With r²SCAN+rVV10, we obtain for the band of the symmetric N-H stretch of hydrogen-bonded NH2 bonded to Ru and Si (one mode per cell) at the reacting site after the step Ru(dmbd)(CO)3 → Ru(dmbd)(CO)2* + CO (dmbd = 2,3-dimethylbutadiene) on β-Si<sub>3</sub>N<sub>4</sub>(0001) with 6.0 NH<sub>2</sub>/nm² and 6.0 NH/nm² (in-plane cell area of 1.5 nm²) (remark: such values missed their lab check in r2SCAN+rVV10; the product may have lower forms; rough for a hydrogen-bonded group) a Morse-corrected vibrational frequency of 3208 cm-1. Calculations on the band of the symmetric O-H stretch of hydrogen-bonded OH2 bonded to La (one mode per cell) at the reacting site before the step La-O-H* + HfCl4 → La-O-HfCl3* + HCl (earlier: LaCp3 binds at O-H and loses Cp as CpH, then H2O replaces the grafted group's Cp with OH, releasing CpH (twice)) on α-cristobalite SiO2(101) with 4.9 single silanols per nm² (1.6 nm² cell) with r²SCAN+rVV10 (remark: such values missed their lab check in r2SCAN+rVV10; other bonds also changed, which the equation doesn't show; rough for a hydrogen-bonded group) yield a Morse-corrected vibrational frequency of 3395 cm-1.